DFT results

Crystal & Functional & Remark & Result \\
\hline
O vacancy capturing one H in amorphous In-Zn-O (In:Zn = 5:1) & hybrid DFT (HSE06) & a learned potential made the glass; not checked against measurements; only 10 of 21 sites gave a value; in r2SCAN it would probably ionise first at most sites & site-to-site standard deviation of the lowest H hopping barrier, metal-to-metal hops, q = +1 0.60 eV \\
O vacancy capturing one H in amorphous In-Ga-O (In:Ga = 3:1) & HISS & a learned potential made the glass; not checked against measurements; in r2SCAN it would probably ionise first at some sites & standard deviation over sites of the lowest single-hop barrier, charge +1, from H on metal to a hydroxyl 0.42 eV; site-to-site standard deviation of the lowest H hopping barrier, metal-to-metal hops, q = +1 0.57 eV \\